DFT results

* elementary step Rh(cyclo[C(CH<sub>2</sub>)CHCHCHCH])(CHD)* → Rh(CHD)* + cyclo[C(CH<sub>2</sub>)CHCHCHCH]* over Rh(211), chd: 1,3-cyclohexadiene: harmonic transition-state theory on r2SCAN+rVV10//rev-vdW-DF2 (remark: the same calculation in rev-vdW-DF2 missed its lab check on barriers; a bond is so stretched that an adsorbate may be little more than its pieces; no saddle, as the path falls straight to the products; the slab's lower magnetic state isn't used) base-10 logarithm of the forward reaction rate constant in s⁻¹ at 200 °C 10.8, base-10 logarithm of the forward reaction rate constant in s⁻¹ at 300 °C 11.2, base-10 logarithm of the forward reaction rate constant in s⁻¹ at 400 °C 11.4
* the reaction CH3C(CH2)CH2* → CH3C(CH)CH2* + H* on Mo(110): harmonic transition-state theory on optB88-vdW//rev-vdW-DF2 (remark: the same calculation in rev-vdW-DF2 missed its lab check on barriers) base-10 logarithm of the forward reaction rate constant in s⁻¹ at 200 °C 9.0, base-10 logarithm of the forward reaction rate constant in s⁻¹ at 300 °C 9.8, base-10 logarithm of the forward reaction rate constant in s⁻¹ at 400 °C 10.4, 300 °C reverse rate constant per site at unit coverages, log10(k/s⁻¹) 5.7
* dissociation step *CNCO → *CN + *CO on the (10-15) facet of Ru: harmonic transition-state theory on rev-vdW-DF2 (remark: this method missed its lab check on barriers; no saddle was found on the path) base-10 logarithm of the forward reaction rate constant in s⁻¹ at 200 °C 13.0, base-10 logarithm of the forward reaction rate constant in s⁻¹ at 300 °C 13.1, base-10 logarithm of the forward reaction rate constant in s⁻¹ at 400 °C 13.1, 300 °C reverse rate constant per site at unit coverages, log10(k/s⁻¹) -0.7
* *SiH<sub>2</sub>OC(CF<sub>3</sub>)(CHC(CF<sub>3</sub>)(O)) dissociation to *hfac + *SiH<sub>2</sub> on Ir(211), hfac: hexafluoroacetylacetonate: harmonic transition-state theory on r2SCAN+rVV10//rev-vdW-DF2 (remark: the same calculation in rev-vdW-DF2 missed its lab check on barriers; a pose with a barely broken bond is lower) base-10 logarithm of the forward reaction rate constant in s⁻¹ at 200 °C 0.7, base-10 logarithm of the forward reaction rate constant in s⁻¹ at 300 °C 2.9, base-10 logarithm of the forward reaction rate constant in s⁻¹ at 400 °C 4.4
* the reaction MoH2(Cp)* → MoH2* + (Cp)* on Si-terminated tetragonal MoSi2(112): harmonic transition-state theory on rev-vdW-DF2 (remark: this method missed its lab check on barriers; a much lower path may exist; the saddle is mainly another motion than the bond's breaking) base-10 logarithm of the forward reaction rate constant in s⁻¹ at 200 °C -3.9, base-10 logarithm of the forward reaction rate constant in s⁻¹ at 300 °C -0.7, base-10 logarithm of the forward reaction rate constant in s⁻¹ at 400 °C 1.5
* dissociation step C2(a) → 2 C(a) on TiN(100) with an outermost layer of N and Ti atoms: harmonic transition-state theory on r2SCAN+rVV10//rev-vdW-DF2 (remark: the same calculation in rev-vdW-DF2 missed its lab check on barriers) base-10 logarithm of the forward reaction rate constant in s⁻¹ at 200 °C -5.7, base-10 logarithm of the forward reaction rate constant in s⁻¹ at 300 °C -2.5, base-10 logarithm of the forward reaction rate constant in s⁻¹ at 400 °C -0.3, 300 °C reverse rate constant per site at unit coverages, log10(k/s⁻¹) 7.0
* the reaction CH2C* → CHC* + H* on Al/Co-terminated CoAl(110): harmonic transition-state theory on r2SCAN+rVV10//rev-vdW-DF2 (remark: the same calculation in rev-vdW-DF2 missed its lab check on barriers; the slab's lower magnetic state isn't used) base-10 logarithm of the forward reaction rate constant in s⁻¹ at 200 °C 5.2, base-10 logarithm of the forward reaction rate constant in s⁻¹ at 300 °C 6.6, base-10 logarithm of the forward reaction rate constant in s⁻¹ at 400 °C 7.7, 300 °C reverse rate constant per site at unit coverages, log10(k/s⁻¹) 5.1
* reaction AlCpCl2* → AlCpCl* + Cl* on Al/Rh-terminated RhAl(110): harmonic transition-state theory on RPBE//rev-vdW-DF2 base-10 logarithm of the forward reaction rate constant in s⁻¹ at 200 °C 9.3, base-10 logarithm of the forward reaction rate constant in s⁻¹ at 300 °C 9.8, base-10 logarithm of the forward reaction rate constant in s⁻¹ at 400 °C 10.2, 300 °C reverse rate constant per site at unit coverages, log10(k/s⁻¹) 9.0, log10 of the probability of reaction per surface impingement from the gas at 300 °C -1.5
* dissociation of adsorbed H<sub>2</sub>O into OH* and H* on Si-terminated C54 TiSi<sub>2</sub>(111): harmonic transition-state theory on rev-vdW-DF2 (remark: this method missed its lab check on barriers) base-10 logarithm of the forward reaction rate constant in s⁻¹ at 200 °C 8.2, base-10 logarithm of the forward reaction rate constant in s⁻¹ at 300 °C 8.9, base-10 logarithm of the forward reaction rate constant in s⁻¹ at 400 °C 9.4, 300 °C reverse rate constant per site at unit coverages, log10(k/s⁻¹) 2.3, log10 of the probability of reaction per surface impingement from the gas at 300 °C -3.9